DFT results

Q: What does r²SCAN on HSE06 geometries give for Cr on In's site in bixbyite In2O3 (Ia-3) (charge +2, spin 1/2, on the In site with 6 O at a mean 2.19 Å, about C2 symmetry, nucleus: In with 5 O at 2.14 to 2.17 Å, 3.47 Å from the atom with the most spin, mean of 2 alike)?
A: The e²Qq/h of ¹¹⁵In is 238 MHz and the spin density integrated over the atom's Voronoi cell is 0.002 electrons.

Task: estimate the r²SCAN on HSE06 geometries result for a vanadium dopant on a Ga site in IGZO (P2/m) (Ga and Zn ordered in rows, charge 0, spin 1, about Cs symmetry, nucleus: In with 6 O at 2.16 to 2.23 Å, 3.64 Å from the atom with the most spin).
Answer: e²Qq/h of ¹¹⁵In 181 MHz and spin density integrated over the atom's Voronoi cell 0.002 electrons